SnIn$_5$ (No. 12) (+1.5% biaxial strain parallel to (010), zero out-of-plane strain) was studied in DFT (PBE), where its computed band gap equals 0.00 eV. Within SevenNet-0+D3(BJ) (machine-learned potential), TiGeO$_4$ (No. 31) is found to have a volume per atom of 10.0 Å^3/atom.